When the (100) surface plane of Sc3GaN4 (scandium gallium nitride) (I4/mmm, tetragonal) (thickness t = 6.7 Å) is calculated with HSE06, the theoretical energy band gap is 2.16 eV. When the (010) surface of Pb3S2Se (Immm) (9.0 Å film) is calculated with LDA, the theoretical energy band gap is 0.72 eV. We ran HSE06@PBE on a (001) thin film of HfZrO4 (hafnium zirconium oxide) (thickness ≈ 8 Å, indexed as {101} in the underlying tetragonal cell, S substituted for the outermost O) and found that its theoretical energy band gap is 3.36 eV. When a 2D sheet of Ge4H (outermost H replaced by Cl) is calculated with r2SCAN, the theoretical energy band gap is 0.33 eV.